DFT results

DFT-r2SCAN gives NaSrP (space group P-62m) a formation energy per atom of -0.99 eV atom⁻¹.
r2SCAN+rVV10 predicts that Bi4CaMg3Zn2 (space group C2/m) has a formation energy per atom of -0.32 eV atom⁻¹.
r2SCAN+U+rVV10 predicts that Mo2O6Sn (space group C2/c) has a formation energy per atom of -1.85 eV atom⁻¹.
DFT-HSE06 gives NSe4SrV3 (space group P2/m) a formation energy per atom of -1.37 eV atom⁻¹.
DFT-r2SCAN gives MgB2O4 (magnesium metaborate) (space group C2/c) a formation energy per atom of -2.62 eV atom⁻¹.
DFT-r2SCAN predicts that CrGe4 (space group C2) has a formation energy per atom of 0.26 eV atom⁻¹.
r2SCAN+U gives VO2 (vanadium dioxide) (space group Pca2_1) a formation energy per atom of -2.46 eV atom⁻¹. Experimentally, VO2 (II) has a formation enthalpy of -721 kJ/mol, or -2.49 eV/atom (298 K).
DFT-r2SCAN predicts that Mn2InC (space group P63/mmc) has a formation energy per atom of -0.06 eV atom⁻¹.
DFT-r2SCAN gives AlCrV (space group I4mm) a formation energy per atom of -0.22 eV atom⁻¹.
DFT-r2SCAN predicts that Co2Fe3Rh3 (space group R-3m) has a formation energy per atom of -0.15 eV atom⁻¹.
DFT-r2SCAN gives Hf2NNi5 (space group P-3) a formation energy per atom of -0.52 eV atom⁻¹.
DFT-HSE06 predicts that B2F2O3Sr (space group P321) has a formation energy per atom of -3.04 eV atom⁻¹.